Calculated properties

At the r2SCAN+rVV10 level, K3PrTm2Te6 (space group C2/m) shows a minimum Tm–Te interatomic distance of 3.06 Å, a minimum Pr–Te interatomic distance of 3.18 Å and a minimum K–Te interatomic distance of 3.42 Å.